Calculated properties

According to optB88-vdW//rev-vdW-DF2, Mo(CH2CHCH2)Cp(CO)2 adsorbed on Mo(110) precovered with 11.4 O per nm² (in-plane cell area 1.75 nm²) (remark: the same calculation in rev-vdW-DF2 missed its lab check on clean surfaces; the layer rearranges into a higher form than its reference, and a lower one may exist; it may split as it lands; the layer has a lower arrangement that the search missed) has an adsorption energy penalty vs. the clean surface (positive = weaker binding) of 3.51 eV.